First-principles data

polar Pca2₁ phase of ZrO₂ with 6.25 cat.% Y and 6.25 cat.% V, zero stress, single Zr₂₈Y₂V₂O₆₄ SQS cell, homogeneous polarization switching with polar and spacer layers interchanged by GGA-PBEsol (remark: the same calculation in r2SCAN+rVV10 missed its lab check; real films switch at far lower fields) => homogeneous-switching coercive field from the path's steepest slope, forward 6.8 MV/cm, backward-switching intrinsic E_c, from the steepest gradient of the energy–polarization path 5.5 MV/cm
polar Pca2₁ phase of HfO₂ with 12.5 cat.% Al and compensating vacancies on 3.12% of O sites, biaxially strained (-2%) (111) film, single Hf₂₈Al₄O₆₂ SQS, coherent polarization reversal by exchange of the polar and nonpolar spacer layers by GGA-PBEsol (remark: the same calculation in r2SCAN+rVV10 missed its lab check; a more distorted form of the stress-free polar phase is lower; probably an upper bound; real films switch at far lower fields) => homogeneous-switching coercive field from the path's steepest slope, forward 5.5 MV/cm, backward-switching intrinsic E_c, from the steepest gradient of the energy–polarization path 8.6 MV/cm
zirconium-doped wurtzite AlN (6.25% of the cation sites) with 2.08% compensating cation vacancies, (0001) film with ε_xx = ε_yy = +1% in the film plane, one Al₄₄Zr₃N₄₈ SQS supercell, all dipoles reversed together via the layered hexagonal structure by r2SCAN+rVV10 (remark: this method missed its lab check; real films switch at far lower fields) => homogeneous-switching coercive field from the path's steepest slope, forward 26.7 MV/cm, backward-switching intrinsic E_c, from the steepest gradient of the energy–polarization path 26.8 MV/cm
wurtzite GaN with Mg on 8.33% of the cation sites and Ti on 8.33% of the cation sites, (0001) film at 0% biaxial strain, one quasi-random Ga40Mg4Ti4N48 cell, uniform polarization reversal through the layered hexagonal structure by r2SCAN+rVV10 (remark: this method missed its lab check; real films switch at far lower fields) => homogeneous-switching coercive field from the path's steepest slope, forward 36.0 MV/cm, backward-switching intrinsic E_c, from the steepest gradient of the energy–polarization path 34.6 MV/cm